Calculated properties

According to PBEsol, ε-Ti2N (space group P42/mnm) (+1.5% uniaxial strain along [110], other dimensions held) has a calculated band gap of 0.00 eV. At the AM05 level, Sr2CdO3 (space group I4/mmm) shows an arithmetic mean of the Voigt and Reuss shear moduli of 53.41 GPa, an E_Hill of 134.7 GPa, an elastic modulus C11 of 158.5 GPa, an elastic modulus C12 of 60.46 GPa and an elastic modulus C13 of 57.61 GPa. At the PET-OMat-S (machine-learned potential) level, tetragonal KHI2 (space group I4/mcm) (under biaxial strain of +3% in the (001) plane, other dimensions fixed) (remark: without LO-TO splitting) shows a highest optical phonon frequency at Γ of 733 cm-1. According to LDA, rhombohedral HgAl4As4Se (space group R3m) (remark: doubtful: it includes the strain energy of another functional's geometry) has a formation energy per atom of -0.41 eV per atom. According to r2SCAN, monoclinic Ba4SiGeS4Se4 (space group Pm) has a CBM effective mass of 0.69 m0. According to SCAN, cubic NaZnIrH6 (space group F-43m) has a mh* (harmonic average over directions) of 0.712 m0. At the PBEsol level, rhombohedral In2Ga2NAs3 (space group R3m) shows a lowest zone-center optical phonon frequency (negative if imaginary) of 35.98 cm-1. According to HSE12s, hexagonal TiAs (space group P-6m2) (remark: without LO-TO splitting) has a highest optical phonon frequency at Γ of 259 cm-1.